First-principles data

[transition-state theory on r2SCAN+rVV10] bare Ru(0001), RuO4 adsorbed on a full inhibitor layer of butyltrihydroxysilane (bound by Si(nBu)(OH)3 → SiC4H11O3* + ½ H2; 5.1 per nm²), less one molecule per cell,, 1.57 nm² cell (remark: not checked against measurements; the adsorbed precursor is ionized, so this holds only at about one per cell; the reference layer relaxed to a lower form; with estimated vibrations): Arrhenius E_a for molecular desorption at 250 °C = 1.16 eV, log10 of the attempt frequency for molecular desorption in s⁻¹ at 250 °C = 15.4, base-10 logarithm of the rate constant for desorption of the intact molecule in s⁻¹ at 150 °C = 1.5, base-10 logarithm of the rate constant for desorption of the intact molecule in s⁻¹ at 250 °C = 4.2, base-10 logarithm of the rate constant for desorption of the intact molecule in s⁻¹ at 350 °C = 6.0
[transition-state theory on r2SCAN+rVV10] methylated amorphous SiO2 (a model of SiOCH), with 2.8 Si-CH3 and 1.4 OH per nm², carrying the product of O-H* + Ru(acac)2(CO)2 → O-Ru(acac)(CO)2* + Hacac, H2 adsorbed, 1.45 nm² cell (remark: not checked against measurements; one patch of a glass that a learned potential made; the slab may have a lower form): Arrhenius E_a for molecular desorption at 250 °C = 0.42 eV, log10 of the attempt frequency for molecular desorption in s⁻¹ at 250 °C = 15.5, base-10 logarithm of the rate constant for desorption of the intact molecule in s⁻¹ at 150 °C = 10.4, base-10 logarithm of the rate constant for desorption of the intact molecule in s⁻¹ at 250 °C = 11.4, base-10 logarithm of the rate constant for desorption of the intact molecule in s⁻¹ at 350 °C = 12.0, base-10 logarithm of the rate constant for desorption of the intact molecule in s⁻¹ at 450 °C = 12.5
[transition-state theory on optB88-vdW//r2SCAN+rVV10] bare W(110) surface, H2 adsorbed on a full inhibitor layer of aniline (bound by aniline → C6H6N* + ½ H2; 2.7 per nm²), 1.48 nm² surface unit cell (remark: r2SCAN+rVV10 missed its lab check on layers' densities and losses): Arrhenius E_a for molecular desorption at 250 °C = 0.00 eV, base-10 logarithm of the rate constant for desorption of the intact molecule in s⁻¹ at 150 °C = 12.6, base-10 logarithm of the rate constant for desorption of the intact molecule in s⁻¹ at 250 °C = 12.6, base-10 logarithm of the rate constant for desorption of the intact molecule in s⁻¹ at 350 °C = 12.6, base-10 logarithm of the rate constant for desorption of the intact molecule in s⁻¹ at 450 °C = 12.5
[transition-state theory on r2SCAN+rVV10] disordered RuO2 adlayer on Ru(0001) with surface OH coverage of 3.8 per nm² (model of native RuOx on Ru), MoCl5 adsorbed on a full inhibitor layer of acetylacetone (enol) (bound by Hacac + OH* → C5H7O2* + H2O; 2.5 per nm²), less one molecule per cell,, 1.57 nm² surface unit cell (remark: not checked against measurements; one patch of a glass that a learned potential made; with estimated vibrations): Arrhenius E_a for molecular desorption at 400 °C = 2.12 eV, log10 of the attempt frequency for molecular desorption in s⁻¹ at 400 °C = 19.0, base-10 logarithm of the rate constant for desorption of the intact molecule in s⁻¹ at 250 °C = -1.5, base-10 logarithm of the rate constant for desorption of the intact molecule in s⁻¹ at 400 °C = 3.1, base-10 logarithm of the rate constant for desorption of the intact molecule in s⁻¹ at 550 °C = 6.0
[transition-state theory on r2SCAN+rVV10] amorphous HfO2 with 6.7 OH/nm², MoO2Cl2 adsorbed on a full inhibitor layer of bis(dimethylamino)dimethylsilane (bound by SiMe2(NMe2)2 + H* → SiC4H12N* + C2H7N; 1.7 per nm²), 1.19 nm² surface unit cell (remark: not checked against measurements; one patch of a glass that a learned potential made; with estimated vibrations): Arrhenius E_a for molecular desorption at 400 °C = 1.63 eV, log10 of the attempt frequency for molecular desorption in s⁻¹ at 400 °C = 17.9, base-10 logarithm of the rate constant for desorption of the intact molecule in s⁻¹ at 250 °C = 2.2, base-10 logarithm of the rate constant for desorption of the intact molecule in s⁻¹ at 400 °C = 5.8, base-10 logarithm of the rate constant for desorption of the intact molecule in s⁻¹ at 550 °C = 8.0
[transition-state theory on rev-vdW-DF2//r2SCAN+rVV10] bare (100) face of TiN, (cyclopentadienyl)indium adsorbed on a full inhibitor layer of aniline (bound by aniline → C6H6N* + ½ H2; 4.5 per nm²), less one molecule per cell,, 1.78 nm² surface unit cell (remark: not checked against measurements; its electronic state is in doubt; with estimated vibrations): Arrhenius E_a for molecular desorption at 250 °C = 0.34 eV, base-10 logarithm of the rate constant for desorption of the intact molecule in s⁻¹ at 150 °C = 12.0, base-10 logarithm of the rate constant for desorption of the intact molecule in s⁻¹ at 250 °C = 12.8
[transition-state theory on rev-vdW-DF2//r2SCAN+rVV10] bare Ta(110) surface, HfCl4 adsorbed on a full inhibitor layer of aniline (bound by aniline → C6H6N* + ½ H2; 2.4 per nm²), 1.23 nm² surface unit cell (remark: not checked against measurements; with estimated vibrations): Arrhenius E_a for molecular desorption at 250 °C = 0.71 eV, base-10 logarithm of the rate constant for desorption of the intact molecule in s⁻¹ at 150 °C = 9.4, base-10 logarithm of the rate constant for desorption of the intact molecule in s⁻¹ at 250 °C = 11.1, base-10 logarithm of the rate constant for desorption of the intact molecule in s⁻¹ at 350 °C = 12.2
[transition-state theory on HSE06-D3(BJ)//r2SCAN+rVV10] (NH2 + H)/Si(100)-(2×1) (1 NH2 and 1 H per dimer, all NH2 on the same side of the row), HfCl4 adsorbed on a full inhibitor layer of butanethiol (bound by BuSH + NH2* → C4H9S* + NH3; 3.4 per nm²), less one molecule per cell,, 1.18 nm² surface unit cell (remark: not checked against measurements; with estimated vibrations): Arrhenius E_a for molecular desorption at 250 °C = 1.61 eV, base-10 logarithm of the rate constant for desorption of the intact molecule in s⁻¹ at 150 °C = -0.9, base-10 logarithm of the rate constant for desorption of the intact molecule in s⁻¹ at 250 °C = 2.7, base-10 logarithm of the rate constant for desorption of the intact molecule in s⁻¹ at 350 °C = 5.2
[transition-state theory on optB88-vdW//r2SCAN+rVV10] bare Cu(111) surface, (cyclopentadienyl)tris(dimethylamido)hafnium adsorbed on a full inhibitor layer of (dimethylamino)dimethyl(octyl)silane (bound by SiMe2(nOct)(NMe2) → SiC12H28N* + ½ H2; 1.3 per nm²), less one molecule per cell,, 1.48 nm² surface unit cell (remark: not checked against measurements; with estimated vibrations): Arrhenius E_a for molecular desorption at 250 °C = 1.49 eV, base-10 logarithm of the rate constant for desorption of the intact molecule in s⁻¹ at 150 °C = 1.3, base-10 logarithm of the rate constant for desorption of the intact molecule in s⁻¹ at 250 °C = 4.8, base-10 logarithm of the rate constant for desorption of the intact molecule in s⁻¹ at 350 °C = 7.1
[transition-state theory on r2SCAN+rVV10] (0001)-oriented β-Si3N4 surface exposing 6.0 Si-H sites/nm² and 6.0 NH sites/nm², tricarbonyl(trimethylenemethane)ruthenium adsorbed, 1.50 nm² surface unit cell (remark: not checked against measurements): Arrhenius E_a for molecular desorption at 250 °C = 0.42 eV, log10 of the attempt frequency for molecular desorption in s⁻¹ at 250 °C = 16.9, base-10 logarithm of the rate constant for desorption of the intact molecule in s⁻¹ at 150 °C = 11.9, base-10 logarithm of the rate constant for desorption of the intact molecule in s⁻¹ at 250 °C = 12.9
[transition-state theory on HSE06-D3(BJ)//r2SCAN+rVV10] hydroxylated wz-ZnO(0001) slab with a bridging OH surface density of 5.6 nm⁻², HfCl4 adsorbed on a full inhibitor layer of aniline (bound by aniline + OH* → C6H6N* + H2O; 4.9 per nm²), less one molecule per cell,, 1.44 nm² surface unit cell (remark: not checked against measurements; the polar slab has an unscreened field; with estimated vibrations): Arrhenius E_a for molecular desorption at 250 °C = 0.60 eV, base-10 logarithm of the rate constant for desorption of the intact molecule in s⁻¹ at 150 °C = 9.3, base-10 logarithm of the rate constant for desorption of the intact molecule in s⁻¹ at 250 °C = 10.7, base-10 logarithm of the rate constant for desorption of the intact molecule in s⁻¹ at 350 °C = 11.6
[transition-state theory on r2SCAN+rVV10] bare Co(0001) surface, (1,3-cyclohexadiene)(p-cymene)ruthenium adsorbed, 1.47 nm² surface unit cell (remark: a lower, reacted state exists): Arrhenius E_a for molecular desorption at 250 °C = 1.52 eV, log10 of the attempt frequency for molecular desorption in s⁻¹ at 250 °C = 18.8, base-10 logarithm of the rate constant for desorption of the intact molecule in s⁻¹ at 150 °C = 0.7, base-10 logarithm of the rate constant for desorption of the intact molecule in s⁻¹ at 250 °C = 4.2, base-10 logarithm of the rate constant for desorption of the intact molecule in s⁻¹ at 350 °C = 6.5, base-10 logarithm of the rate constant for desorption of the intact molecule in s⁻¹ at 450 °C = 8.2
[transition-state theory on rev-vdW-DF2//r2SCAN+rVV10] amorphous MoO3 with 4.1 OH per nm² (a model of molybdenum's native oxide), H2O adsorbed on a full inhibitor layer of butanethiol (bound by BuSH + OH* → C4H9S* + H2O; 4.1 per nm²), 1.46 nm² cell (remark: r2SCAN+rVV10 missed its lab check on layers' densities and losses; one patch of a glass that a learned potential made): Arrhenius E_a for molecular desorption at 250 °C = 0.32 eV, base-10 logarithm of the rate constant for desorption of the intact molecule in s⁻¹ at 150 °C = 11.9, base-10 logarithm of the rate constant for desorption of the intact molecule in s⁻¹ at 250 °C = 12.7
[transition-state theory on rev-vdW-DF2//r2SCAN+rVV10] amorphous InGaZnO4 with 6.9 OH/nm², bis(ethylbenzene)molybdenum adsorbed, 1.16 nm² surface unit cell (remark: not checked against measurements; an electron probably moves on adsorption; one patch of a glass that a learned potential made; the slab has a lower form): Arrhenius E_a for molecular desorption at 250 °C = 1.12 eV, base-10 logarithm of the rate constant for desorption of the intact molecule in s⁻¹ at 150 °C = 4.8, base-10 logarithm of the rate constant for desorption of the intact molecule in s⁻¹ at 250 °C = 7.4, base-10 logarithm of the rate constant for desorption of the intact molecule in s⁻¹ at 350 °C = 9.1, base-10 logarithm of the rate constant for desorption of the intact molecule in s⁻¹ at 450 °C = 10.3
[transition-state theory on r2SCAN+rVV10] Mo(110) with a (2×1) array of threefold-coordinated O adatoms at a coverage of 0.5 ML, tricarbonyl(trimethylenemethane)ruthenium adsorbed on a full inhibitor layer of aniline (bound by aniline → C6H6N* + ½ H2; 3.9 per nm²), less one molecule per cell,, 1.82 nm² surface unit cell (remark: not checked against measurements; with estimated vibrations): Arrhenius E_a for molecular desorption at 250 °C = 0.49 eV, log10 of the attempt frequency for molecular desorption in s⁻¹ at 250 °C = 17.6, base-10 logarithm of the rate constant for desorption of the intact molecule in s⁻¹ at 150 °C = 11.7, base-10 logarithm of the rate constant for desorption of the intact molecule in s⁻¹ at 250 °C = 12.8
[transition-state theory on HSE06-D3(BJ)//r2SCAN+rVV10] amorphous Al2O3 with 7.2 OH/nm², MoO2Cl2 adsorbed on a full inhibitor layer of butylsilane (bound by SiH3(nBu) + H* → SiC4H11* + H2; 2.7 per nm²), 1.11 nm² surface unit cell (remark: not checked against measurements; one patch of a glass that a learned potential made; the slab has a lower form; with estimated vibrations): Arrhenius E_a for molecular desorption at 400 °C = 0.91 eV, base-10 logarithm of the rate constant for desorption of the intact molecule in s⁻¹ at 250 °C = 9.4, base-10 logarithm of the rate constant for desorption of the intact molecule in s⁻¹ at 400 °C = 11.4, base-10 logarithm of the rate constant for desorption of the intact molecule in s⁻¹ at 550 °C = 12.6
[transition-state theory on HSE06-D3(BJ)//r2SCAN+rVV10] amorphous Ta2O5 with 4.7 OH nm⁻² after the reaction O-H* + MoOCl4 → O-MoOCl3* + HCl, H2 adsorbed, 1.27 nm² surface unit cell (remark: not checked against measurements; one patch of a glass that a learned potential made; the precursor's own reaction is doubtful; the slab has a lower form): Arrhenius E_a for molecular desorption at 250 °C = 0.01 eV, base-10 logarithm of the rate constant for desorption of the intact molecule in s⁻¹ at 150 °C = 12.8, base-10 logarithm of the rate constant for desorption of the intact molecule in s⁻¹ at 250 °C = 12.8, base-10 logarithm of the rate constant for desorption of the intact molecule in s⁻¹ at 350 °C = 12.8, base-10 logarithm of the rate constant for desorption of the intact molecule in s⁻¹ at 450 °C = 12.8
[transition-state theory on optB88-vdW//r2SCAN+rVV10] θ-TaN(0001) with 1 ML NH on the next-layer N sites, MoCl5 adsorbed, 0.89 nm² surface unit cell (remark: not checked against measurements; crowded by its periodic images; includes a change of the surface's moments; its electronic state is in doubt; the adsorbed molecule is an ion): Arrhenius E_a for molecular desorption at 250 °C = 1.58 eV, base-10 logarithm of the rate constant for desorption of the intact molecule in s⁻¹ at 150 °C = -2.0, base-10 logarithm of the rate constant for desorption of the intact molecule in s⁻¹ at 250 °C = 1.6, base-10 logarithm of the rate constant for desorption of the intact molecule in s⁻¹ at 350 °C = 4.1, base-10 logarithm of the rate constant for desorption of the intact molecule in s⁻¹ at 450 °C = 5.8
[transition-state theory on optB88-vdW//r2SCAN+rVV10] NiSi(010) without adsorbates, in the Pnma convention that takes b as the shortest axis, tetrakis(dimethylamido)hafnium adsorbed on a full inhibitor layer of butanethiol (bound by BuSH → C4H9S* + H*; 4.4 per nm²), 1.13 nm² surface unit cell (remark: not checked against measurements; crowded by its periodic images; the slab has a lower form; with estimated vibrations): Arrhenius E_a for molecular desorption at 250 °C = 0.93 eV, base-10 logarithm of the rate constant for desorption of the intact molecule in s⁻¹ at 150 °C = 8.0, base-10 logarithm of the rate constant for desorption of the intact molecule in s⁻¹ at 250 °C = 10.2, base-10 logarithm of the rate constant for desorption of the intact molecule in s⁻¹ at 350 °C = 11.6